First-principles data

## BAl2Sb2As (space group P3m1)
PBE+D4 results
D(E) averaged from about 0.2 eV below to about 0.2 eV above E<sub>F</sub>: 0.095 states/eV per atom

## RhCuAl<sub>2</sub> (space group P4mm), biaxial ε<sub>∥</sub> = -1%, (001) plane
BLYP results
D(E) averaged from about 0.2 eV below to about 0.2 eV above E<sub>F</sub>: 0.445 states/eV per atom
average Fermi velocity: 4.916 10⁵ m/s
strain-induced change in total energy: 1.740 meV per atom
mean in-plane normal stress in the tension-positive convention: -1.811 GPa